Computed values

Formula  Symmetry  Theory  Result
RhRuCa₂Si₂  P4̄m2, no. 115  r2SCAN  magnitude of C_Q(Ru) 50.7 MHz; highest nuclear quadrupole resonance frequency of ruthenium 15.2 MHz; V_zz(Rh) 5.69 ×10²¹ V/m²; η of the EFG at Rh 0.00; V_zz(Si) -0.73 ×10²¹ V/m²; η of the EFG at Si 0.55
nickel(II) pyrovanadate (Ni₂V₂O₇)  C2/m, no. 12  r2SCAN+U  magnitude of C_Q(V) 8.64 MHz; highest nuclear quadrupole resonance frequency of vanadium 1.85 MHz
LiHfCO₇P  Pmn2₁, no. 31  r2SCAN  magnitude of C_Q(Hf) 671 MHz; highest nuclear quadrupole resonance frequency of hafnium 143 MHz; V_zz(C) 2.80 ×10²¹ V/m²; η of the EFG at C 0.56; V_zz(P) -1.52 ×10²¹ V/m²; η of the EFG at P 0.62
MnAcRbSe₃  P2₁/m, no. 11  r2SCAN+rVV10  magnitude of C_Q(Mn) 24.3 MHz; highest nuclear quadrupole resonance frequency of manganese 6.89 MHz; V_zz(Ac) 18.0 ×10²¹ V/m²; η of the EFG at Ac 0.01
HfPdPtCu  I-4m2  r2SCAN  magnitude of C_Q(Pd) 73.1 MHz; highest nuclear quadrupole resonance frequency of palladium 21.9 MHz; V_zz(Cu) -4.54 ×10²¹ V/m²; η of the EFG at Cu 0.00; magnitude of C_Q(Cu) 24.2 MHz; highest nuclear quadrupole resonance frequency of copper 12.1 MHz
Na₄Sb₃AsSe₈  R3̄m, no. 166  r2SCAN+rVV10  magnitude of C_Q(As) 3.82 MHz; highest nuclear quadrupole resonance frequency of arsenic 1.91 MHz
calcium magnesium silicide (CaMgSi)  P4/nmm, no. 129  r2SCAN  magnitude of C_Q(Mg) 0.777 MHz; highest nuclear quadrupole resonance frequency of magnesium 0.233 MHz; V_zz(Si) 1.21 ×10²¹ V/m²; η of the EFG at Si 0.00
Ba₄As₂O  Cmce, no. 64  r2SCAN+rVV10  magnitude of C_Q(O) 2.94 MHz; highest nuclear quadrupole resonance frequency of oxygen 0.881 MHz
AlZnEr  P6₃/mmc, no. 194  r2SCAN  magnitude of C_Q(Al) 8.38 MHz; highest nuclear quadrupole resonance frequency of aluminum 2.51 MHz
VZnP₂O₇  P1̄, no. 2  r2SCAN+U  magnitude of C_Q(V) 2.32 MHz; highest nuclear quadrupole resonance frequency of vanadium 0.465 MHz
Ru₅VNb₂B₂  P4/mbm, no. 127  r2SCAN  magnitude of C_Q(V) 1.64 MHz; highest nuclear quadrupole resonance frequency of vanadium 0.351 MHz; V_zz(B) -0.08 ×10²¹ V/m²; η of the EFG at B 0.22; magnitude of C_Q(B) 0.083 MHz; highest nuclear quadrupole resonance frequency of boron 0.042 MHz
CsCoC4O4  I-4  r2SCAN  magnitude of C_Q(Co) 0.480 MHz; highest nuclear quadrupole resonance frequency of cobalt 0.103 MHz; V_zz(C) -6.46 ×10²¹ V/m²; η of the EFG at C 0.02; V_zz(O) -0.197 ×10²¹ V/m²; η of the EFG at O 0.17
SrBiO2(NO3)  Cm  r2SCAN  magnitude of C_Q(Bi) 417 MHz; highest nuclear quadrupole resonance frequency of bismuth 68.7 MHz
GaCo₅Sc₂Si₂  P4/mbm, no. 127  r2SCAN  magnitude of C_Q(Ga) 9.29 MHz; highest nuclear quadrupole resonance frequency of gallium 4.65 MHz; V_zz(Si) 0.12 ×10²¹ V/m²; η of the EFG at Si 0.37
CdKRbF₄  I4mm, no. 107  r2SCAN  magnitude of C_Q(K) 1.90 MHz; highest nuclear quadrupole resonance frequency of potassium 0.951 MHz; V_zz(Cd) -2.79 ×10²¹ V/m²; η of the EFG at Cd 0.00
La2NiAs2  P63/mmc  r2SCAN  magnitude of C_Q(Ni) 23.4 MHz; highest nuclear quadrupole resonance frequency of nickel 11.7 MHz